Computed values

formula & symmetry & case & method & remark & result \\
\hline
monoclinic HfO2 & P21/c & Zr on Hf's site, charge -1, spin 1/2, about C1 symmetry, nucleus: O with 3 Hf at 2.12 to 2.24 Å and 1 Zr at 2.25 Å, 2.25 Å from the atom with the most spin & r2SCAN on HSE06 geometries & - & net spin on the atom (in its Voronoi cell) 0.067 electrons \\
loss of one H atom from adsorbed CHCHCHCHCO to the Rh(111) surface, leaving CCHCHCHCO* and H* & - & - & rev-vdW-DF2 & this method missed its lab check & activation barrier from the adsorbed reactant 0.60 eV \\
gas-phase ion-pair formation e⁻ + Bi(vinyl)2 → Bi(vinyl)⁺ + C2H3⁻ + e⁻ & - & - & CCSD(T)//ωB97X-D3(BJ) & not checked against measurements & thermochemical threshold energy at 0 K 8.94 eV \\
amorphous In-Ga oxide (In:Ga = 2:1) & - & O atom (bonded to 1 In and 2 Ga; 3.30 Å from the defect) at an O vacancy holding one H (charge -1; as H on metal; the missing O was bonded to 2 In and 1 Ga; nearest metals In at 1.4 Å, In at 1.9 Å, Ga at 2.2 Å, In at 3.4 Å and In at 3.4 Å) & r2SCAN & not checked against measurements; a learned potential made the glass; metals trap two of the electrons, and in HSE06 such forms are almost never as stable as charge +1; without the cell's charged background, about 0.2 eV higher per unit of positive charge; with the core hole its sign may differ & initial-state O 1s binding-energy shift (relative to its element's mean in the defect-free film) 0.04 eV; initial-state O 1s binding-energy shift (relative to the same atom without the defect) -0.03 eV \\
amorphous InGaZnO4 (cooled at 270 K/ps) & - & O atom (bonded to 4 In at 2.13 to 2.35 Å), defect-free, quenched sample 6 & LAK on r2SCAN geometries & such values missed their lab check; a learned potential made the glass & quadrupole coupling C_Q of ¹⁷O -2.05 MHz \\
Li + S system (two neutral atoms in free space) & - & lowest electronic state found, unrestricted calculation & scalar-relativistic r2SCAN & - & net number of unpaired spins (0.6 Å apart) 1; net number of unpaired spins (0.7 Å apart) 1; net number of unpaired spins (0.8 Å apart) 1; net number of unpaired spins (0.9 Å apart) 1; net number of unpaired spins (1 Å apart) 1; net number of unpaired spins (1.1 Å apart) 1 \\
gaseous TaF(NH2) & - & name: amidofluorotantalum & ωB97M-V//ωB97X-D3(BJ) & a ground state's spin is unsure & electronic energy of the quartet relative to the doublet 0.19 eV \\
the gas-phase dissociation TiHF⁺ → TiF⁺ + H & - & - & ωB97M-V//ωB97X-D3(BJ) & not checked against measurements & dissociation energy at 0 K 2.07 eV \\
vacant O site near the junction of HfO$_{2}$ with the (001) surface of Si & - & interface 2 (bottom Si(001) face against a-HfO$_{2}$), d = 2.6 Å into the HfO$_{2}$, site bonded to 3 Hf atoms & HISS & one site in one model; one charge is only metastable; the glass itself may hold the carrier; a lower structure may be missing; the same calculation in HSE06 missed its lab check & transition level above valence band of Si (+2/+1) 1.45 eV \\
one Ar atom on free-standing monolayer h-BN with a divacancy & - & - & rev-vdW-DF2 on r2SCAN+rVV10 geometries & r2SCAN+rVV10 missed its lab check on the few such cases measured; bonds of the sheet break open; partly strain, at r2SCAN+rVV10's lattice constant & energy relative to the free gas (at the transition state for passing through) 3.02 eV; barrier to pass through the sheet from its physisorption well 3.12 eV \\
rock-salt phase of Al$_{0.67}$Sc$_{0.33}$N containing 6.25 at.% Be (cation basis) with a compensating N-site vacancy fraction of 2.08% & - & cell and ions relaxed to zero stress, single Al$_{29}$Sc$_{16}$Be$_{3}$N$_{47}$ SQS cell & HSE06 on r2SCAN+rVV10 geometries & the same calculation in r2SCAN+rVV10 missed its lab check & energy relative to the wurtzite phase 119.4 meV per formula unit \\
α-cristobalite SiO2(101) with 4.9 single silanols per nm² & - & surface O atom (bonded to Si, and to Si of the adsorbate; 0.4 Å below the adsorbate-free surface's top heavy atom) beside the adsorbed product of the step O-SiMe3* + SiCl4 → O-SiCl3* + SiMe3Cl (earlier: SiMe3(NMe2) binds at O-H and loses NMe2 as HNMe2), coverage 0.61 per nm² & r2SCAN ΔSCF on r2SCAN+rVV10 geometries & its lab check passed, but had no case like this; the product may have lower forms & core-level O 1s binding energy (from the vacuum level of the adsorbate-free surface, calibrated to one measured line) 538.43 eV; core-level O 1s binding-energy shift (relative to the substrate's own line) 0.45 eV; initial-state part of the O 1s shift (relative to the substrate's own line) 0.55 eV; final-state (screening) part of the O 1s shift (relative to the substrate's own line) -0.10 eV \\
Cu(111) (clean surface) & - & reaction Zr(NMe2)4 → C8H23N4Zr* + H* (by C-H scission; Zr(NMe2)4 = tetrakis(dimethylamido)zirconium) at a full inhibitor layer of butanethiol (bound by BuSH → C4H9S* + ½ H2; 6.1 per nm²), less one molecule per cell,, slab cell with a surface area of 1.48 nm² & rev-vdW-DF2//r2SCAN+rVV10 & not checked against measurements; a product has no bond to the surface, and might desorb & reaction energy (from the separated reactants to the adsorbed products) 0.78 eV \\
Si vacancy near the interface of coherently strained Si$_{0.75}$Ge$_{0.25}$ on a Si(001) substrate & - & 3.4 Å into the Si0.75Ge0.25 from interface 1, at a site bonded to 4 Si, Fermi level at the VBM of Si0.75Ge0.25, against Si & HISS & one site in one model; not checked against measurements & formation energy (charge +2) 4.64 eV; formation energy (charge +1) 4.47 eV; formation energy (charge -2) 5.74 eV \\
the gas-phase ion-pair formation e⁻ + SiF2(NMe2) → SiF(NMe2)⁺ + F⁻ + e⁻ & - & - & PBE0-D3(BJ)//ωB97X-D3(BJ) & not checked against measurements & thermochemical threshold energy at 0 K 10.01 eV \\
bare TiN(100) & - & ordered monolayer of the thiol C12H26S (R-SH → RS* + ½ H2, R = dodecyl), 3.74 molecules per nm², 1 per cell & rev-vdW-DF2 & this kind of calculation missed its lab check & monolayer thickness (from the uncoated surface's top atom to the molecules', not counting H) 11.4 Å \\
isolated slab with 6 metal-atom layers built from bulk P42/nmc ZrO$_{2}$ in the (110) orientation & - & top and bottom surfaces each with 2 H$_{2}$O added per 26 Å², Miller indices of the 3.6 × 3.6 × 5.2 Å cell & PBEsol on r2SCAN+rVV10 geometries & the same calculation in r2SCAN+rVV10 missed its lab check & surface energy (mean of both faces, relative to the crystal and free H2O at 0 K) -0.29 J/m²; energy change from the bare film (per H2O taken up, negative if favorable) -1.748 eV \\
β-Si$_{3}$N$_{4}$(0001) surface with 6.0 NH$_{2}$ and 6.0 NH groups per nm² & - & Ti atom (bonded to 4 O, and to N of the surface) of intact adsorbed Ti(OiPr)4, surface coverage 0.67 nm⁻² & r2SCAN ΔSCF on r2SCAN+rVV10 geometries & not checked against measurements; less sure, as electrons probably drifted into a level that the hole pulls down; less sure for a transition metal in a compound & core-level Ti 2p3/2 binding-energy shift (relative to Ti bonded to 4 O in gaseous Ti(OiPr)4) -1.09 eV; final-state (screening) part of the Ti 2p3/2 shift (relative to Ti bonded to 4 O in gaseous Ti(OiPr)4) -0.95 eV \\
OsYB$_{4}$ & Pbam & crystal structure from r2SCAN, cell edges c, a, b in order of increasing length & r2SCAN + SOC + Boltzmann transport with a constant mean free path & not checked against measurements & transverse orbital magnetoresistance Δρ/ρ (averaged over three axes, with field times mean free path at 100 T nm) 2.4 %; transverse orbital magnetoresistance Δρ/ρ (averaged over three axes, with field times mean free path at 1000 T nm) 60 %; longitudinal orbital magnetoresistance Δρ/ρ (averaged over three axes, with field times mean free path at 100 T nm) 0.49 %; longitudinal orbital magnetoresistance Δρ/ρ (averaged over three axes, with field times mean free path at 1000 T nm) 8.5 % \\
gaseous C3F8 & - & name: octafluoropropane & PBE0-D3(BJ)//ωB97X-D3(BJ) & - & vertical ionization energy 13.11 eV; adiabatic ionization energy 11.97 eV \\
Sc(C2H4)Br2 adsorbed on Al/Sc-terminated Al3Sc(111) & - & - & rev-vdW-DF2 & this method missed its lab check & formation energy (against Sc(s), HBr(g), CH4(g) and H2(g)) -3.72 eV \\
the aqueous reaction SiF(CH3)2(OSiH3) + H3PO4 → SiF(CH3)2(OP(O)(OH)2) + SiH3(OH) & - & undissociated molecules at 1 mol/L in pure water, no explicit solvent & PBE0-D3(BJ)/SMD//B3LYP-D4 & checked against only a few measurements & Gibbs energy of reaction at 25 °C 7.5 kJ/mol \\
reaction Ir(cyclo[CCH2CH2CHCHCH2CH2CH])(Cp)* → Ir(Cp)* + cyclo[CCH2CH2CHCHCH2CH2CH]* on Ir(211) & - & - & rev-vdW-DF2 & the barrier may be far too high, as the path may not begin at the reactant's lowest pose & Ir-C distance in the transition state (breaking bond) 2.51 Å; magnitude of the transition state's imaginary frequency (rigid slab) 118 cm-1; net Bader charge on the adsorbate in the transition state -0.15 e; zero-point correction to the forward barrier -0.03 eV \\
CCCCHO adsorbed on Mo(110) & - & - & r2SCAN+rVV10//rev-vdW-DF2 & the same calculation in rev-vdW-DF2 missed its lab check & formation energy (against CH4(g), H2O(g) and H2(g)) 3.82 eV \\
gaseous [BH2(SMe)]2 & - & - & PBE0-D3(BJ) & - & B-H distance (centre to ligand) 1.200 Å; shortest B-S distance (centre to ligand) 1.943 Å; longest B-S distance (centre to ligand) 1.958 Å; intrinsic atomic orbital charge on the central B -0.40 e; Bader charge on the central B 1.73 e; distance between the two central atoms 2.563 Å \\
K + La system (two neutral atoms in free space) & - & zero of energy at infinitely separated atoms, lowest electronic state obtained & scalar-relativistic LDA & not checked against measurements & interaction energy (0.25 Å apart) 10863.1 eV; interaction energy (0.3 Å apart) 6997.7 eV; interaction energy (0.35 Å apart) 4716.2 eV; interaction energy (0.4 Å apart) 3315.5 eV; interaction energy (0.45 Å apart) 2416.0 eV; interaction energy (0.5 Å apart) 1795.7 eV \\
the reaction Ru(C6H6)(tmm)(g) + 8 H2O(g) → Ru(s) + C6H6(g) + 4 CO2(g) + 11 H2(g) & - & tmm: trimethylenemethane & CCSD(T) with measured sublimation enthalpies & - & reaction enthalpy at 298 K 1.93 eV \\
Sc + Ag system (two neutral atoms in free space) & - & lowest state found, positive when the dipole vector (− to +) points toward Ag & scalar-relativistic r2SCAN & - & dipole moment (2 Å apart) -1.44 D; dipole moment (2.2 Å apart) -1.71 D; dipole moment (2.4 Å apart) -2.02 D \\
free-standing monolayer WSe2 (2H) under 4% biaxial tension & - & - & r2SCAN+rVV10 & such values missed their lab check & valence band maximum relative to the vacuum level -5.40 eV \\
NiSi & Pnma & freestanding 1.11 nm thick membrane with (001) surface orientation, made, atomic layers: 16, termination: Si on Ni (both surfaces), as-cut outer layer spacing: 0.59 Å & r2SCAN & - & relaxed interlayer spacing (layers 1 and 2 from the top) 0.436 Å; relaxed interlayer spacing (layers 2 and 3 from the top) 0.638 Å; relaxed interlayer spacing (layers 3 and 4 from the top) 0.499 Å \\
gaseous AsH2(SMe) & - & name: (methanethiolato)arsine & ωB97M-V without VV10//ωB97X-D3(BJ) & not checked against measurements & mean static electronic polarizability 10.2 Å³ \\
formation of Br⁻ and neutral InBr$_{2}$(py) by DEA to InBr$_{3}$(py) in the gas phase & - & py: pyridine & B2GP-PLYP-D3(BJ)//ωB97X-D3(BJ) & not checked against measurements & thermochemical threshold energy at 0 K 0.27 eV \\